Computed values

Sc4AsTe4 (C2/m) by DFT (LDA) => mean density of states in a window of roughly ±0.2 eV centred on E$_F$ 0.306 states/eV per atom
indium(II) telluride (InTe) (#221) by DFT-PBEsol => mean density of states in a window of roughly ±0.2 eV centred on E$_F$ 0.654 states/eV per atom, avg. Fermi velocity v$_F$ 7.630 10⁵ m/s
Y$_3$ZrRh$_4$ (#123), +2% equibiaxial strain in (001), other strain components zero by DFT-r2SCAN (remark: doubtful: the k-mesh, or the interpolation on it, may be too coarse) => mean density of states in a window of roughly ±0.2 eV centred on E$_F$ 0.543 states/eV per atom
Sr2CuWO6 (I4/m), +1.5% biaxial strain in the (100) plane by optB88-vdW => mean density of states in a window of roughly ±0.2 eV centred on E$_F$ 0.297 states/eV per atom
Ta4Mo3 (I4/mmm), +2% uniaxial strain along [100] by WC => mean density of states in a window of roughly ±0.2 eV centred on E$_F$ 0.819 states/eV per atom
Cr$_2$Au$_3$Cu (#123), fixed Cr$_2$Co$_3$Cu cell by OFR2 => mean density of states in a window of roughly ±0.2 eV centred on E$_F$ 0.811 states/eV per atom, spin polarization near E$_F$ -0.94 %, maximum site-projected spin moment 0.332 μB
V5Ir (Cmmm) by DFT (LDA) => mean density of states in a window of roughly ±0.2 eV centred on E$_F$ 0.799 states/eV per atom
MnRh$_2$Sb (#139) by optB88-vdW => mean density of states in a window of roughly ±0.2 eV centred on E$_F$ 0.397 states/eV per atom, avg. Fermi velocity v$_F$ 5.039 10⁵ m/s, spin polarization near E$_F$ 6.43 %, maximum site-projected spin moment 3.671 μB
FeCoIn (P3m1) by TASK => mean density of states in a window of roughly ±0.2 eV centred on E$_F$ 0.782 states/eV per atom, spin polarization near E$_F$ -64.30 %, maximum site-projected spin moment 3.067 μB
Ti (P6/mmm), +1.2% shear strain between [11-20] and [1-100] by DFT-HSE06 => mean density of states in a window of roughly ±0.2 eV centred on E$_F$ 0.471 states/eV per atom, avg. Fermi velocity v$_F$ 2.276 10⁵ m/s, strain-induced change in total energy 0.505 meV per atom, τ 0.826 GPa
Ti$_6$SiC$_2$ (#174) by DFT-PBEsol => mean density of states in a window of roughly ±0.2 eV centred on E$_F$ 0.527 states/eV per atom
TaRu (P4/mmm), +1% biaxial strain in the (100) plane by HSEsol => mean density of states in a window of roughly ±0.2 eV centred on E$_F$ 0.647 states/eV per atom, avg. Fermi velocity v$_F$ 7.170 10⁵ m/s
HgSiSe (#156), external pressure of 1 GPa by MS-PBEl => mean density of states in a window of roughly ±0.2 eV centred on E$_F$ 0.288 states/eV per atom, avg. Fermi velocity v$_F$ 7.679 10⁵ m/s
Cs$_3$RhO$_4$ (#139) by AM05 => mean density of states in a window of roughly ±0.2 eV centred on E$_F$ 0.608 states/eV per atom, spin polarization near E$_F$ 99.34 %, maximum site-projected spin moment 0.898 μB
TiMoCN (#160), fixed ZrMoCN cell by WC => mean density of states in a window of roughly ±0.2 eV centred on E$_F$ 0.465 states/eV per atom, avg. Fermi velocity v$_F$ 4.278 10⁵ m/s
BaCdPt (#129) by r²SCAN+rVV10 => mean density of states in a window of roughly ±0.2 eV centred on E$_F$ 0.274 states/eV per atom